First-principles data

SnTiNb2S8 [P-1]
functional: optB86b-vdW
remark: doubtful: it includes the strain energy of another functional's geometry
excess enthalpy over a mechanical mixture of C2/m NbSnS4 and C2/m NbTiS4: 37.07 meV/atom